First-principles data

According to r2SCAN+rVV10, C32H28MnO10 (P-1) has an elastic constant (C11) of 21.3 GPa, an elastic constant (C12) of 19.9 GPa, an elastic constant (C13) of 21.0 GPa, an elastic constant (C22) of 32.6 GPa, an elastic constant (C23) of 28.1 GPa and an elastic constant (C33) of 47.9 GPa.
According to r2SCAN, V4FeRh (P4/mmm, No. 123) has a plasma frequency of 3.44 eV, a rms Fermi velocity of 2.81 ×10⁵ m/s, a resistivity times mean free path of 13.6 ×10⁻¹⁶ Ω m², a lowest plasma frequency of 2.90 eV, a highest plasma frequency of 3.68 eV and a resistivity times mean free path along best axis of 11.3 ×10⁻¹⁶ Ω m².
At the r2SCAN+rVV10 shifted to the HSE06 gap level, BaSn2S4 (Pnma) shows a calculated onset above band gap of 0.21 eV, an onset of direct absorption at 10 per μm of 2.66 eV, a direct absorption at 589 nm of 0.00 per μm and an efficiency of an ideal solar cell 0.5 μm thick by direct absorption of 15.6 %.
At the r2SCAN level, Rb2TlMgF5 (Immm) shows an electron density of states mass of 0.90 m_e, an effective density of conduction states at 300 K of 2.2e+19 per cm³, a distance to the next conduction band of 2.10 eV, a hole mass of 2.4 m_e, a hole density of states mass of 5.5 m_e and an effective density of valence states at 300 K of 3.3e+20 per cm³.
At the r2SCAN level, Ti2GeO6 (P42/mnm) shows an electron density of states mass of 1.7 m_e, an effective density of conduction states at 300 K of 5.8e+19 per cm³, a distance to the next conduction band of 0.70 eV, a hole mass of 1.8 m_e, a hole density of states mass of 1.8 m_e and an effective density of valence states at 300 K of 6.2e+19 per cm³.
According to r2SCAN, NiS (P63/m) has a magnetic moment of 0.00 μB per atom.
At the r2SCAN+U shifted to the HSE06 gap level, Ac2FeIrO8 (P-1) shows a refractive index at 589 nm (at 17° from a) of 1.93, a refractive index at 589 nm (nearly perpendicular to the ac plane) of 2.87 and a refractive index at 589 nm (at 16° from c) of 4.09.
At the r2SCAN level, Fe4CoGa (P4/mmm, No. 123) shows a formation energy of -0.08 eV per atom.
At the r2SCAN level, SrAgAl2Si (Imm2, No. 44) shows a mean Bader charge (Sr) of 1.34 e, a mean Bader charge (Ag) of -0.95 e, a mean Bader charge (Al) of 0.71 e and a mean Bader charge (Si) of -1.82 e.
At the r2SCAN + SOC level, LiMgScBr6 (P-31c, No. 163) shows a valence spin splitting of 0.00 meV, a valence spin splitting coefficient α of 0.00 eV Å, a conduction spin splitting of 0.00 meV and a conduction spin splitting coefficient α of 0.00 eV Å.
At the r2SCAN level, Sc3GaO6 (R-3, No. 148) shows a nearest neighbours (Ga–O) of 1.97 Å and a nearest neighbours (Sc–O) of 2.05 Å.
At the r2SCAN level, Na3PO3S (R3c) shows a nearest neighbours (P–O) of 1.54 Å, a nearest neighbours (P–S) of 2.09 Å and a nearest neighbours (Na–O) of 2.35 Å.